{"compound": "Ba2Th2ScSb3S2", "space_group": "I4/mmm", "method": "r2SCAN+rVV10", "bulk modulus [GPa]": 65}
{"compound": "Ca2Cu2Al", "space_group": "Immm", "method": "r²SCAN", "bulk modulus [GPa]": 53}
{"compound": "Ba3HgFe4(SO4)8", "space_group": "P-3, no. 147", "method": "r2SCAN+U", "bulk modulus [GPa]": 42}
{"compound": "Rb7Bi4Hf3TaO18", "space_group": "Pm, no. 6", "method": "r²SCAN", "bulk modulus [GPa]": 47}